Simulation summary

We ran r2SCAN + spin-orbit coupling + Boltzmann transport with a constant mean free path on YCI (C2/m) (r2SCAN structure, axes b < a < c) (remark: the same calculation in r2SCAN missed its lab check; without dispersion, so weakly bound layers or chains may lie too far apart; so anisotropic that a polycrystal's value can lie far from the mean; numerically unsure, as it hardly conducts in one direction) and found that its 295 K Hall concentration (unsigned, from the mean Hall coefficient) is 0.301 ×10²² cm⁻³. When Rh2As (Fm-3m) (r2SCAN structure) is calculated with HSE06 + Boltzmann transport with a constant mean free path (remark: the same calculation in r2SCAN missed its lab check), the 295 K Hall concentration (unsigned, from the mean Hall coefficient) is 2.27 ×10²² cm⁻³ and the ratio of Hall mobility to mean free path (in nm) at 295 K is 2.65 cm2/V·s. We ran PBEsol + Boltzmann transport with a constant mean free path on D022 TaPd3 (I4/mmm, tetragonal) (r2SCAN lattice parameters and atomic positions) (remark: the same calculation in r2SCAN missed its lab check) and found that its 295 K Hall concentration (unsigned, from the mean Hall coefficient) is 3.32 ×10²² cm⁻³ and its ratio of Hall mobility to mean free path (in nm) at 295 K is 1.25 cm2/V·s. We ran LAK + Boltzmann transport with a constant mean free path on CaGa (Cmcm, orthorhombic) (r²SCAN geometry, a < c < b setting) (remark: the same calculation in r2SCAN missed its lab check; the lattice has imaginary phonons at 295 K in one or more functionals; so anisotropic that a polycrystal's value can lie far from the mean) and found that its 295 K Hall concentration (unsigned, from the mean Hall coefficient) is 1.34 ×10²² cm⁻³ and its ratio of Hall mobility to mean free path (in nm) at 295 K is 2.56 cm2/V·s. We ran LAK + Boltzmann transport with a constant mean free path on PdTl2 (I4/mcm, tetragonal) (r2SCAN lattice parameters and atomic positions) (remark: the same calculation in r2SCAN missed its lab check; the mean Hall coefficient's sign depends on the scattering that is assumed) and found that its 295 K Hall concentration (unsigned, from the mean Hall coefficient) is 3.89 ×10²² cm⁻³ and its ratio of Hall mobility to mean free path (in nm) at 295 K is 1.05 cm2/V·s. We ran r2SCAN + spin-orbit coupling + Boltzmann transport with a constant mean free path on NiAs-type IrSn (r2SCAN lattice parameters and atomic positions) (remark: the same calculation in r2SCAN missed its lab check) and found that its 295 K Hall concentration (unsigned, from the mean Hall coefficient) is 7.69 ×10²² cm⁻³ and its ratio of Hall mobility to mean free path (in nm) at 295 K is 0.712 cm2/V·s. When IrPdB (Fdd2, orthorhombic) (r2SCAN-relaxed structure, c < a < b) is calculated with LAK + Boltzmann transport with a constant mean free path (remark: the same calculation in r2SCAN missed its lab check), the 295 K Hall concentration (unsigned, from the mean Hall coefficient) is 3.98 ×10²² cm⁻³ and the ratio of Hall mobility to mean free path (in nm) at 295 K is 0.919 cm2/V·s. We ran LAK + Boltzmann transport with a constant mean free path on alpha′-Ag3In (Pm-3m) (r2SCAN structure) (remark: the same calculation in r2SCAN missed its lab check) and found that its 295 K Hall concentration (unsigned, from the mean Hall coefficient) is 118 ×10²² cm⁻³ and its ratio of Hall mobility to mean free path (in nm) at 295 K is 0.0578 cm2/V·s. When YNi2P2 (I4/mmm, tetragonal) (r2SCAN lattice parameters and atomic positions) is calculated with HSE06 + Boltzmann transport with a constant mean free path (remark: the same calculation in r2SCAN missed its lab check), the 295 K Hall concentration (unsigned, from the mean Hall coefficient) is 2.25 ×10²² cm⁻³ and the ratio of Hall mobility to mean free path (in nm) at 295 K is 1.73 cm2/V·s. When LiLaSn2 (Cmcm) (r2SCAN structure, axes c < a < b) is calculated with r2SCAN + spin-orbit coupling + Boltzmann transport with a constant mean free path (remark: the same calculation in r2SCAN missed its lab check; so anisotropic that a polycrystal's value can lie far from the mean), the 295 K Hall concentration (unsigned, from the mean Hall coefficient) is 0.380 ×10²² cm⁻³ and the ratio of Hall mobility to mean free path (in nm) at 295 K is 4.96 cm2/V·s. We ran LAK + Boltzmann transport with a constant mean free path on La4C2Cl5 (Immm, orthorhombic) (r2SCAN-optimized geometry with lattice parameters a < b < c) (remark: the same calculation in r2SCAN missed its lab check; without dispersion, so weakly bound layers or chains may lie too far apart; may not be converged; so anisotropic that a polycrystal's value can lie far from the mean; numerically unsure, as it hardly conducts in one direction) and found that its 295 K Hall concentration (unsigned, from the mean Hall coefficient) is 0.637 ×10²² cm⁻³. We ran HSE06 + Boltzmann transport with a constant mean free path on CaPdIn4 (Cmcm, orthorhombic) (r²SCAN geometry, a < c < b setting) (remark: the same calculation in r2SCAN missed its lab check) and found that its 295 K Hall concentration (unsigned, from the mean Hall coefficient) is 3.28 ×10²² cm⁻³ and its ratio of Hall mobility to mean free path (in nm) at 295 K is 1.17 cm2/V·s. When C15 NaPt2 (r2SCAN lattice parameters and atomic positions) is calculated with r2SCAN + Boltzmann transport with a constant mean free path (remark: this method missed its lab check), the 295 K Hall concentration (unsigned, from the mean Hall coefficient) is 3.49 ×10²² cm⁻³ and the ratio of Hall mobility to mean free path (in nm) at 295 K is 1.37 cm2/V·s. We ran PBEsol + Boltzmann transport with a constant mean free path on NbAu2 (P6/mmm, hexagonal) (r2SCAN lattice parameters and atomic positions) (remark: the same calculation in r2SCAN missed its lab check; the lattice has imaginary phonons at 295 K in one or more functionals; so anisotropic that a polycrystal's value can lie far from the mean) and found that its 295 K Hall concentration (unsigned, from the mean Hall coefficient) is 1.78 ×10²² cm⁻³ and its ratio of Hall mobility to mean free path (in nm) at 295 K is 2.07 cm2/V·s. When SrTl2 (P63/mmc, hexagonal) (r2SCAN lattice parameters and atomic positions) is calculated with LAK + Boltzmann transport with a constant mean free path (remark: the same calculation in r2SCAN missed its lab check), the 295 K Hall concentration (unsigned, from the mean Hall coefficient) is 0.203 ×10²² cm⁻³ and the ratio of Hall mobility to mean free path (in nm) at 295 K is 5.92 cm2/V·s. When Y2Au2In (P4/mbm, tetragonal) (r2SCAN lattice parameters and atomic positions) is calculated with r2SCAN + spin-orbit coupling + Boltzmann transport with a constant mean free path (remark: the same calculation in r2SCAN missed its lab check; the mean Hall coefficient's sign depends on the scattering that is assumed; so anisotropic that a polycrystal's value can lie far from the mean), the 295 K Hall concentration (unsigned, from the mean Hall coefficient) is 3.87 ×10²² cm⁻³ and the ratio of Hall mobility to mean free path (in nm) at 295 K is 0.886 cm2/V·s. We ran HSE06 + Boltzmann transport with a constant mean free path on LaRu3B2 (P6/mmm, hexagonal) (r2SCAN lattice parameters and atomic positions) (remark: the same calculation in r2SCAN missed its lab check) and found that its 295 K Hall concentration (unsigned, from the mean Hall coefficient) is 6.76 ×10²² cm⁻³ and its ratio of Hall mobility to mean free path (in nm) at 295 K is 0.875 cm2/V·s. We ran LAK + Boltzmann transport with a constant mean free path on YRh4B4 (P42/nmc) (r2SCAN structure) (remark: the same calculation in r2SCAN missed its lab check) and found that its 295 K Hall concentration (unsigned, from the mean Hall coefficient) is 3.90 ×10²² cm⁻³ and its ratio of Hall mobility to mean free path (in nm) at 295 K is 1.17 cm2/V·s. We ran HSE06 + Boltzmann transport with a constant mean free path on BaPb3 (R-3m, rhombohedral) (r2SCAN lattice parameters and atomic positions) (remark: the same calculation in r2SCAN missed its lab check; so anisotropic that a polycrystal's value can lie far from the mean) and found that its 295 K Hall concentration (unsigned, from the mean Hall coefficient) is 1.23 ×10²² cm⁻³ and its ratio of Hall mobility to mean free path (in nm) at 295 K is 2.35 cm2/V·s. We ran PBEsol + Boltzmann transport with a constant mean free path on Os2B3 (P63/mmc) (r2SCAN structure) (remark: the same calculation in r2SCAN missed its lab check) and found that its 295 K Hall concentration (unsigned, from the mean Hall coefficient) is 1.99 ×10²² cm⁻³ and its ratio of Hall mobility to mean free path (in nm) at 295 K is 2.06 cm2/V·s. When BaPtSb (P-6m2) (r2SCAN structure) is calculated with PBEsol + Boltzmann transport with a constant mean free path (remark: the same calculation in r2SCAN missed its lab check; without dispersion, so weakly bound layers or chains may lie too far apart; so anisotropic that a polycrystal's value can lie far from the mean), the 295 K Hall concentration (unsigned, from the mean Hall coefficient) is 0.955 ×10²² cm⁻³ and the ratio of Hall mobility to mean free path (in nm) at 295 K is 3.64 cm2/V·s. When MgAg2In (Fm-3m, cubic) (r2SCAN lattice parameters and atomic positions) is calculated with LAK + Boltzmann transport with a constant mean free path (remark: the same calculation in r2SCAN missed its lab check; the lattice has imaginary phonons at 295 K in one or more functionals), the 295 K Hall concentration (unsigned, from the mean Hall coefficient) is 2.55 ×10²² cm⁻³ and the ratio of Hall mobility to mean free path (in nm) at 295 K is 2.00 cm2/V·s. We ran r2SCAN + spin-orbit coupling + Boltzmann transport with a constant mean free path on CsCl-type LuIr (r2SCAN lattice parameters and atomic positions) (remark: the same calculation in r2SCAN missed its lab check; the mean Hall coefficient's sign depends on the scattering that is assumed) and found that its 295 K Hall concentration (unsigned, from the mean Hall coefficient) is 1.90 ×10²² cm⁻³ and its ratio of Hall mobility to mean free path (in nm) at 295 K is 1.14 cm2/V·s. We ran HSE06 + Boltzmann transport with a constant mean free path on TaPd (P4/nmm) (r2SCAN structure) (remark: the same calculation in r2SCAN missed its lab check; so anisotropic that a polycrystal's value can lie far from the mean) and found that its 295 K Hall concentration (unsigned, from the mean Hall coefficient) is 6.30 ×10²² cm⁻³ and its ratio of Hall mobility to mean free path (in nm) at 295 K is 0.763 cm2/V·s.